First-principles data

2×1-reconstructed Si(001), otherwise Cl-terminated, reaction SiH3CH3(g) → SiH2CH3* + H* (dissociative adsorption) at the two atoms of one dimer (bare Si and bare Si), lateral cell area of 2.36 nm² / r2SCAN+rVV10 / d(Si–Si) at the TS (bond formed): 2.86 Å / d(H–Si) at the TS (bond formed): 1.56 Å / d(Si–H) at the TS (bond cleaved): 1.83 Å / lower bound on the TS imaginary frequency: 200 cm^-1